{"formula": "orthorhombic Ba2Mg2PbGe", "sg": "Imma", "xc": "rSCAN", "remark": "doubtful: it includes the strain energy of another functional's geometry", "formation energy from the elements [eV atom⁻¹]": -0.62}
{"formula": "(11-20) trigonal BaSc2S3 surface", "sg": "P-3m1", "case": "3.8 Å thick layer", "xc": "DFT (r2SCAN)", "work function φ [eV]": 2.11}
{"formula": "Cs5AgBr4", "sg": "I4/mmm", "case": "(110) surface, 3.6 Å film", "xc": "DFT-PBEsol", "γ_surf [J m⁻²]": 0.10}
{"formula": "Gd2O3", "case": "(0001) thin film, ~12 Å thick, outermost O replaced by Se", "xc": "DFT-PBEsol", "E_vac − E_CBM [eV]": 5.52}